DFT results

formula  case  functional  remark  C_Q(⁷¹Ga) [MHz]  EFG asymmetry parameter η
a-InGaZnO4 (low density, 5.53 g/cc)  Ga atom (bonded to 4 O at 1.80 to 1.89 Å), defect-free, quenched sample 7  r2SCAN  such values missed their lab check; a learned potential made the glass  19.0  0.15